Calculated properties

Crystal	Symmetry	System	Theory	Result
Na4PoO5	#2	-	r²SCAN	electrons' distance to the next band at their edge 1.33 eV; holes' least distance to the next band, among the states near their edge 0.00 eV; hole mass in the lightest direction 12.12 mₑ; hole mass in the heaviest direction 32.17 mₑ; distance from the holes' edge to the other spin's 0.00 eV; holes' distance to the next band at their edge 0.08 eV
Ba4AlVO8	#7	temperature: 300	r²SCAN	lattice thermal conductivity along c at 300 K by the Boltzmann equation in r2SCAN 0.75 W/(m K)
Be2Ge3O8	#31	-	r²SCAN	shear modulus 150 GPa; Young's modulus 367 GPa
Rb2NaCaBiSe	P4/nmm	-	r²SCAN+rVV10	net magnetic moment 0.00 μB per atom